First-principles data

Calculations on monoclinic YLuZn2P2O2 [P2/m] with BEEF-vdW yield a median optical transition energy of 4.668 eV.
Calculations on cubic ordered Hg0.75Cd0.25S [P-43m] with DFT-r2SCAN yield a median optical transition energy of 3.287 eV.
Calculations on LaIn2BiSe4 [P2/m] (+2.4% biaxial strain in the (010) plane) with LAK yield a median optical transition energy of 3.403 eV, a strain energy Es of 7.428 meV atom⁻¹ and an average in-plane stress (tensile positive) of 1.468 GPa.
Calculations on monoclinic ordered Mg0.2Cd0.4Zn0.4O [C2] with DFT-HSE06 yield a median optical transition energy of 8.293 eV.
With DFT-r2SCAN, we obtain for trigonal YGeTaO6 [P312] (-1% biaxial strain in the (0001) plane) a median optical transition energy of 9.596 eV, a strain energy Es of 2.969 meV atom⁻¹ and an average in-plane stress (tensile positive) of -3.671 GPa.
Calculations on tetragonal Rb2TlCl5 [I4mm] (on the lattice of Cs2TlCl5) with DFT-PBEsol yield a median optical transition energy of 8.065 eV.
Calculations on tetragonal Cs5AuO2Te [P4/mmm] with DFT-r2SCAN yield a median optical transition energy of 6.078 eV.
Calculations on tetragonal Hf2ZrSnO8 [P-42m] with DFT-r2SCAN yield a median optical transition energy of 9.078 eV.